Calculated properties

With r2SCAN+rVV10, we obtain for K₂CdI₄ [P2₁/m] a mean Bader atomic volume of potassium of 23.5 Å3, a mean Bader atomic volume of cadmium of 22.3 Å3 and a mean Bader atomic volume of iodine of 55.9 Å3.

Calculations on Sr2LaGaO5 [Fmmm] with r2SCAN yield a mean Bader atomic volume of strontium of 16.3 Å3, a mean Bader atomic volume of lanthanum of 17.8 Å3, a mean Bader atomic volume of gallium of 8.7 Å3 and a mean Bader atomic volume of oxygen of 14.6 Å3.